With r²SCAN, we obtain for rhombohedral CaLa2SnO6 in No. 146 a hole mass (harmonic mean over directions) of 1.433 m_e.

Calculations on rhombohedral Cs2SeN2 in No. 166 with r²SCAN yield a hole mass (harmonic mean over directions) of 1.742 m_e.

With MS-PBEl, we obtain for Cd5S3SeTe in R3m (remark: doubtful: the gap is so narrow that the bands may be inverted) a hole mass (harmonic mean over directions) of 0.234 m_e.

With r²SCAN, we obtain for Pb3SnSSe3 in Cm (remark: doubtful) a hole mass (harmonic mean over directions) of 0.185 m_e.

Calculations on monoclinic HfPtS2Se2 in No. 12 with r²SCAN yield a hole mass (harmonic mean over directions) of 0.434 m_e.

Calculations on Ba2SbAsO6 in Fm-3m with r²SCAN-L yield a hole mass (harmonic mean over directions) of 0.587 m_e.

With r²SCAN, we obtain for PbZn3Se2Te2 in Pm (remark: doubtful) a hole mass (harmonic mean over directions) of 0.523 m_e.

With TASK, we obtain for monoclinic ordered AlGaTe0.5S0.5Se2 in No. 6 (remark: doubtful) a hole mass (harmonic mean over directions) of 0.609 m_e.

With MS1, we obtain for trigonal Ca2SnS3 in No. 164 a hole mass (harmonic mean over directions) of 0.510 m_e.

Calculations on monoclinic InGaAlPTe3 in No. 8 with r²SCAN yield a hole mass (harmonic mean over directions) of 0.667 m_e, a highest zone-centre vibration of the computed cell of 382.2 cm⁻¹ and an energy of mixing from Ga2AlPTe3 and In2AlPTe3 in the Cm structure of -2.315 meV/atom.

Calculations on triclinic ordered Cs0.25K0.75HO in No. 1 with r²SCAN (remark: doubtful) yield a hole mass (harmonic mean over directions) of 2.896 m_e.

Calculations on cubic barium aluminum tantalate in No. 225 with WC (remark: doubtful) yield a hole mass (harmonic mean over directions) of 1.145 m_e.

Calculations on tetragonal Au2GaBS4 in No. 82 with GGA-PBEsol yield a hole mass (harmonic mean over directions) of 0.673 m_e.

Calculations on monoclinic Cs4AgAuPAs in No. 8 with optB88-vdW yield a hole mass (harmonic mean over directions) of 0.957 m_e.

Calculations on tetragonal calcium metatantalate in No. 123 with GGA-PBEsol (remark: doubtful) yield a hole mass (harmonic mean over directions) of 1.452 m_e.

With OFR2, we obtain for monoclinic AgAuInAlS2Se2 in No. 5 (remark: doubtful) a hole mass (harmonic mean over directions) of 0.988 m_e.

Calculations on tetragonal Al2SiS in No. 122 with TASK yield a hole mass (harmonic mean over directions) of 0.597 m_e.

Calculations on rhombohedral Ca2AlTaO6 in No. 148 with r²SCAN+D3(BJ)-ATM (remark: doubtful) yield a hole mass (harmonic mean over directions) of 2.862 m_e.

With r²SCAN+D3(BJ), we obtain for trigonal RbHgBiF6 in No. 149 (remark: doubtful) a hole mass (harmonic mean over directions) of 5.111 m_e.

Calculations on orthorhombic ScInCaSe3 in No. 63 with r²SCAN yield a hole mass (harmonic mean over directions) of 0.835 m_e.

Calculations on tetragonal ordered CaGe0.5Si0.5N2 in No. 82 with r²SCAN+D3(BJ) yield a hole mass (harmonic mean over directions) of 1.053 m_e.

Calculations on PbHgBr2I2 in C2/m with rVV10 (remark: doubtful) yield a hole mass (harmonic mean over directions) of 0.627 m_e.

Calculations on rhombohedral KFeF6 in No. 166 with r²SCAN yield a hole mass (harmonic mean over directions) of 3.717 m_e and a largest spin moment on one atom of 2.404 μB.

With r²SCAN, we obtain for rhombohedral K5H4F in No. 166 a hole mass (harmonic mean over directions) of 2.395 m_e.